Crystal & System & Theory & Remark & Result \\
\hline
clean Ge(001)-(2×1) & reaction InCl3(g) → InCl2* + Cl* (dissociative adsorption; the two halves go to neighbouring atoms of two dimers in one row) at whichever two nearby dimer atoms give the lowest path (bare Ge and bare Ge), 2.56 nm² cell & rev-vdW-DF2//r2SCAN+rVV10 & r2SCAN+rVV10 missed its lab check on barriers; a lower path may exist; a state with two lone dangling bonds may have a lower, spin-polarized form; the saddle may be that of another motion & activation barrier relative to the adsorbed state 0.36 eV; transition-state energy relative to the separated reactants -2.07 eV \\
NH2-terminated α-cristobalite SiO2(101) at 4.9 NH2 nm⁻² & etch step (*O)3Si(OH) + H2O(g) → (*O)2Si(OH)2 + *OH (H2O breaking the Si-O back bond, with a neighbouring group of the surface as the proton's relay), 1.63 nm² cell & HSE06-D3(BJ)//r2SCAN+rVV10 with a CCSD(T) cluster correction & r2SCAN+rVV10 missed its lab check on barriers; a higher saddle may lie on the way; the surface is metastable, as it has a lower form & activation barrier relative to the adsorbed reactants 1.92 eV; transition-state energy relative to the separated reactants 1.42 eV; reverse activation barrier 1.32 eV \\
β-Si3N4(0001) with 6.0 NH2 and 6.0 NH per nm² & etch step (*N)2SiF2 + HF(g) + H2O(g) → (*N)SiF3 + *NH + H2O(g) (HF breaking the Si-N back bond, with H2O as the proton's relay; once the site has reacted with 1 HF; the site also has a dative bond to *NH2), 1.50 nm² cell & r2SCAN+rVV10 & this method missed its lab check on barriers; a higher saddle may lie on the way; a lower path may exist & activation barrier relative to the adsorbed state 1.25 eV; transition-state energy relative to the separated reactants -0.19 eV; reverse activation energy from the adsorbed products 1.00 eV \\
Si(100)-(2×1):F with one F per dimer atom & etch step Cl2(g) → Cl (on a further Si and a further Si) + Cl (on the site's own Si), with the surface's Si-Si parted (the first reaction of Cl2 near the Si-Si back bond of (*Si)2SiF2; once the site has reacted with 1 F2), 1.18 nm² cell & RPBE//r2SCAN+rVV10 & r2SCAN+rVV10 missed its lab check on barriers; a lower path may exist; another bond may react more easily & activation barrier relative to the adsorbed reactants 0.71 eV; transition-state energy relative to the separated reactants 0.92 eV; reverse activation barrier 1.18 eV; overall reaction barrier, taken as the greatest climb from any state to one after it 0.92 eV \\